- Ga₂In₄Ca₃As₆ in C2/m: the study of doping limits (r2SCAN, against HSE06's band edges) p-type doping limit above the valence-band top -1.18 eV, n-type doping limit below the conduction-band bottom -0.15 eV
- In₄Sc₂O₉ in P-3c1: the study of doping limits (r2SCAN, against HSE06's band edges) p-type doping limit above the valence-band top 0.85 eV, n-type doping limit below the conduction-band bottom -0.52 eV
- ordered In₀.₅Al₀.₅Se₀.₄₃₇₅S₀.₅₆₂₅ in P-1: the study of doping limits (r2SCAN+rVV10, against HSE06's band edges) p-type doping limit above the valence-band top 0.59 eV, n-type doping limit below the conduction-band bottom 0.76 eV, lower doping limit 0.59 eV
- Nb₂TaK₃O₉ in Cmm2: the study of doping limits (r2SCAN, against HSE06's band edges) p-type doping limit above the valence-band top 0.98 eV, n-type doping limit below the conduction-band bottom -1.18 eV
- Ca₃TeSe₂ in Immm: the study of doping limits (r2SCAN+rVV10, against HSE06's band edges) p-type doping limit above the valence-band top -0.58 eV, n-type doping limit below the conduction-band bottom -1.17 eV, higher doping limit -0.58 eV
- KNa3Be4Sb4 in P-3m1: the study of doping limits (r2SCAN, against HSE06's band edges) p-type doping limit above the valence-band top -0.63 eV, n-type doping limit below the conduction-band bottom 0.10 eV
- Ga₈Sb₃Se₈ in P-3: the study of doping limits (r2SCAN+rVV10, against HSE06's band edges) p-type doping limit above the valence-band top -1.29 eV
- ScCuBaTe₃ in Cmcm: the study of doping limits (r2SCAN, against HSE06's band edges) p-type doping limit above the valence-band top -0.49 eV, n-type doping limit below the conduction-band bottom 0.33 eV